## orthorhombic CuBSe2 (No. 33), beryllium on the boron site (Be(B)), in the growth that favours it most
r2SCAN with HSE06 band edges results
formation energy (E_F = E_g/2): -0.80 eV

## tetragonal Cd3BeS4 (cadmium beryllium sulfide) (No. 121), cadmium-site vacancy (V(Cd)), site 2a at 0 0 0, in the growth that favours it most
r2SCAN with HSE06 band edges results
formation energy (E_F = E_g/2): 1.77 eV